r²SCAN run on LaRhTe in F-43m finished: D_calc = 8.011 g/cm3, mean nearest-neighbor separation = 2.919 Å, length of lattice vector a = 6.741 Å, average La-site bond length (4 nearest neighbors) = 2.919 Å
HSE06 run on BrCdI5InTl in P1 finished: D_calc = 5.008 g/cm3, mean nearest-neighbor separation = 2.916 Å, length of lattice vector a = 7.500 Å, lattice constant b = 7.489 Å, c-axis lattice parameter = 7.727 Å, mean separation ⟨d⟩ between bromine and its 2 closest neighbors = 2.789 Å
r²SCAN run on RuNi3 in I4/mmm finished: D_calc = 10.27 g/cm3, mean nearest-neighbor separation = 2.509 Å, length of lattice vector a = 3.548 Å, c-axis lattice parameter = 7.120 Å, average Ru-site bond length (12 nearest neighbors) = 2.512 Å
r²SCAN run on Ag2AlLa2Si in P3m1 finished: D_calc = 6.144 g/cm3, mean nearest-neighbor separation = 2.810 Å, length of lattice vector a = 4.497 Å, c-axis lattice parameter = 8.464 Å, average Al-site bond length (3 nearest neighbors) = 2.603 Å
r²SCAN run on BeCd2Se3 in P3m1 finished: D_calc = 5.252 g/cm3, mean nearest-neighbor separation = 2.442 Å, length of lattice vector a = 4.089 Å, c-axis lattice parameter = 20.56 Å, average Be-site bond length (4 nearest neighbors) = 2.381 Å
r²SCAN run on ZrGe4SiN8 in R3m finished: D_calc = 5.973 g/cm3, mean nearest-neighbor separation = 1.893 Å, length of lattice vector a = 5.906 Å, c-axis lattice parameter = 14.41 Å, average Zr-site bond length (6 nearest neighbors) = 2.133 Å
r²SCAN run on S5SeZn6 in P31m finished: D_calc = 4.357 g/cm3, mean nearest-neighbor separation = 2.341 Å, length of lattice vector a = 6.644 Å, c-axis lattice parameter = 6.295 Å, mean separation ⟨d⟩ between sulfur and its 4 closest neighbors = 2.337 Å, mean separation ⟨d⟩ between selenium and its 4 closest neighbors = 2.439 Å
r²SCAN run on AlLu in Pm-3m finished: D_calc = 7.831 g/cm3, mean nearest-neighbor separation = 3.030 Å, length of lattice vector a = 3.499 Å, average Lu-site bond length (8 nearest neighbors) = 3.030 Å